Simulation summary

RbYO$_2$ [R$\bar{3}$m, rhombohedral], Y on the Rb site (Y$_\text{Rb}$)
functional: DD-RSH-CAM
remark: further charges may be stable
(2+/+) defect level above the top of the valence band: 5.80 eV
(2+/+) defect level below the bottom of the conduction band: 1.01 eV
(+/0) defect level above the top of the valence band: 5.98 eV
(+/0) defect level below the bottom of the conduction band: 0.82 eV

ε-bismuth oxide [Pccn, orthorhombic], C-for-O substitution (C$_\text{O}$), site 8e at 0.13 0.06 0.83
functional: r²SCAN with HSE06 band edges
remark: further charges may be stable
(4+/2-) defect level above the top of the valence band: 2.39 eV
(4+/2-) defect level below the bottom of the conduction band: 0.88 eV